Calculated properties

Formula  Case  Functional  Remark  Defect level (+1/0) above E$_{V}$ of 4H-SiC [eV]
O vacancy with added S near the interface of SiO$_{2}$ on the polar faces of 4H-SiC  0.9 Å into the amorphous SiO2 from interface 1, the Si face, (0001), of 4H-SiC against SiO2  TASK  one site in one model; one charge is only metastable; the same calculation in HSE06 missed its lab check  -0.56